BaCu2GaSe4 in I-42m; r²SCAN; magnitude of e²qQ/h at the Cu site: 6.42 MHz; max. NQR freq. (Cu): 3.21 MHz; Vzz at the Ga nucleus: -1.07 ×10²¹ V/m²; Ga-site field-gradient asymmetry parameter: 0.00; magnitude of e²qQ/h at the Ga site: 4.42 MHz; max. NQR freq. (Ga): 2.21 MHz
TiHf₄N₅ in I4/m; r²SCAN; Ti spin moment magnitude (with SOC): 0.28 Bohr magnetons; total spin magnetic moment with spin-orbit coupling: 0.30 μB per formula unit